{"formula": "hexagonal ordered Ta₀.₅Nb₀.₅C", "sg": "P6̄m2, No. 187", "xc": "DFT (PBE)", "cell volume per atom [A^3/atom]": 13}
{"formula": "tetragonal MoZr₂HfO₈", "sg": "P4̄m2, No. 115", "xc": "SevenNet-0 (machine-learned potential)", "elastic stiffness coefficient c44 [GPa]": 13.39}
{"formula": "tetragonal ordered Hf₀.₅Zr₀.₅O₂", "sg": "P4̄m2, No. 115", "case": "-2.25% (001) biaxial strain", "xc": "GW (G₀W₀@PBE)", "calculated smallest direct gap [eV]": 6.084}
{"formula": "Ge3C2S2", "sg": "P3", "xc": "DFT (PBEsol)", "formation energy [eV per atom]": 0.5}
{"formula": "rhombohedral WIn₆O₁₂", "sg": "R3̄, No. 148", "case": "+2% strain along the [112̄0] axis, no transverse cell relaxation", "xc": "HSE06@PBE", "calculated energy band gap [eV]": 3.4}
{"formula": "hexagonal ordered In₀.₅Ga₀.₅S", "sg": "P6̄m2, No. 187", "case": "+3% (0001) biaxial strain", "xc": "PBE+D3(BJ)", "cell volume per atom [A^3/atom]": 25}
{"formula": "monoclinic Al₂Zr₆CO", "sg": "C2/m, No. 12", "xc": "WC", "DOS within ~0.2 eV of E_F [states/eV per atom]": 0.637}
{"formula": "rhombohedral ordered ScGa₀.₅Al₀.₅O₃", "sg": "R3, No. 146", "xc": "DFT (PBE)", "remark": "doubtful", "hole conductivity effective mass (directional harmonic mean) [m0]": 1.289}
{"formula": "monoclinic ordered Si₀.₅Ge₂.₅Sb₄", "sg": "Pm, No. 6", "xc": "PET-OMat-S (machine-learned potential)", "remark": "without LO-TO splitting", "highest phonon wavenumber at q = 0 (without LO–TO splitting) [cm-1]": 321}
{"formula": "ZrVTiS₆", "case": "2D form", "xc": "revPBE", "work function Φ [eV]": 5.6}
{"formula": "cubic CdCa₃", "sg": "Fm3̄m, No. 225", "xc": "DFT (PBE)", "lowest ω_opt(Γ) (< 0 if imaginary) [cm-1]": 57.38}
{"formula": "cubic CdCuMg₂", "sg": "Fm3̄m, No. 225", "case": "using the Mg₂AuCd cell parameters", "xc": "SCAN", "DOS within ~0.2 eV of E_F [states/eV per atom]": 0.270, "⟨v_F⟩ [10⁵ m/s]": 12.75}
{"formula": "orthorhombic Zn₃Ca₂O₅", "sg": "Immm, No. 71", "xc": "CHGNet 0.3.0 (machine-learned potential)", "lowest ω_opt(Γ) (< 0 if imaginary) [cm-1]": -183.7}
{"formula": "monoclinic Ga₂ScPO₇", "sg": "Cm, No. 8", "case": "under uniaxial strain of +1.5% in the [010] direction", "xc": "PW91", "conduction-band effective mass [m0]": 0.47}
{"formula": "W7Mo", "sg": "P-4m2", "case": "-1.5% uniaxial strain along [110]", "xc": "r2SCAN meta-GGA", "calculated energy band gap [eV]": 0.0}
{"formula": "rhombohedral WZrN₂", "sg": "R3̄m, No. 166", "xc": "DFT (PBE)", "theoretical density [g/cm^3]": 11.36, "average nearest-neighbour interatomic distance [Å]": 2.214, "lattice parameter a [Å]": 3.184, "length of lattice vector c [Å]": 15.14, "⟨d⟩ from the W site to its 6 NNs [Å]": 2.199}